Calculated properties

Within DFT (PBEsol), tetragonal Hf2Ge (I4/mcm) (at 9 GPa) is found to have a unit cell dimension a of 6.422 Å, a cell length c of 5.165 Å, a density ρ of 13.40 g/cm3, a mean nearest-neighbor separation of 2.694 Å, a shortest Hf–neighbor distance in the first coordination shell of 2.750 Å and a maximum first-shell bond length around hafnium of 3.433 Å. In experiments on Hf2Ge (CuAl2 type, I4/mcm) at ambient pressure, a = 6.58, c = 5.37 Å.
hexagonal lanthanum tribromide was studied in RPBE, where its Hill shear modulus equals 10.64 GPa, its Hill-averaged Young's modulus equals 27.56 GPa, its elastic stiffness c11 equals 29.64 GPa, its elastic stiffness c12 equals 11.26 GPa and its elastic stiffness c13 equals 23.92 GPa.
Within PET-MAD-S 1.6 (machine-learned potential), hexagonal RuAu (P-6m2) is found to have a Hill shear modulus of 38.50 GPa, a Hill-averaged Young's modulus of 108.8 GPa, an elastic stiffness c11 of 249.4 GPa, an elastic stiffness c12 of 204.7 GPa, an elastic stiffness c13 of 174.7 GPa and an elastic stiffness c33 of 275.3 GPa.
Within DFT (PBE), rhombohedral ZrMoGe2 (R-3m) is found to have an enthalpy of formation of -0.2 eV/atom.
Within HSEsol, RbLaO2 (R-3m) is found to have a theoretical E_g^dir of 4.752 eV.
wurtzite HgSe (P63mc) was studied in DFT (PBEsol), where its density ρ equals 7.991 g/cm3, its mean nearest-neighbor separation equals 2.660 Å, its unit cell dimension a equals 4.346 Å, its cell length c equals 7.104 Å and its mean bond length between the Hg site and its 4 nearest neighbours equals 2.662 Å. In the lab, HgSe (tiemannite, F-43m) shows a density of 8.3 g/cm³.
trigonal Sc2GaN3 (P-3m1) was studied in hybrid DFT (HSE06), where its theoretical band gap equals 1.9 eV.
Within PBEsol+SOC, rhombohedral GaBAsSb (R3m) is found to have an average electron effective mass of 0.30 m_0.